Calculated properties

Crystal & Symmetry & System & Theory & Remark & Ca 2p binding energy shift with respect to the pristine bulk [eV] \\
\hline
CaF2 & Fm-3m & fluorine divacancy (V_F–V_F), charge 0, atom: Ca with 6 F at 2.34 to 2.35 Å, 2.4 Å from the defect & PBEsol ΔSCF on r2SCAN geometries & such values missed their lab check, which had only other elements; less sure, as charge may have moved towards the hole & -1.44 \\